When La2Ag3Al (space group Cm) is calculated with DFT-r2SCAN, the mass density is 7.175 g/cm^3, the mean distance to the closest neighbouring atom is 2.877 angstrom, the cell length a is 10.86 angstrom, the cell length b is 4.736 angstrom, the c is 7.523 angstrom and the conventional unit cell angle β is 131.3 °.
When L10 PtMn (+1.6% axial strain along [001] at fixed cross-section) is calculated with MVS (remark: doubtful: the run may have ended in a false, metastable or unconverged electronic or spin state), the N(E) within ~0.4 eV of EF is 0.343 states/eV per atom and the largest single-site spin moment (m_max) is 4.122 Bohr magnetons. Experimentally, unstrained PtMn (P4/mmm) has an ordered moment of 4.3 μB (for Mn, neutron diffraction).